Compound & Symmetry & Case & Method & Remark & Result \\
\hline
SrMnSb2 & P4/nmm & - & rVV10 & not the ground state; doubtful & spin polarisation of the electronic states near the Fermi level -18.10 % \\
nickel niobium sulfide (NiNb$_{2}$S$_{6}$) & #12 & free-standing 2D crystal, 2 monolayers & rVV10 & - & work function 5.80 eV \\
Ba3ZrCr2O9 & P-3m1 & neutral Li interstitial, 30-atom cell, from the pure elements & DFT-r2SCAN & - & ΔE$_{f}$ -0.83 eV \\
CsCl-type PdCu & - & substitutional lead on the palladium site, substituted fraction x = 1/16 & DFT-HSE06 & doubtful & density of states within about 0.4 eV of the Fermi energy 0.212 states/eV per atom \\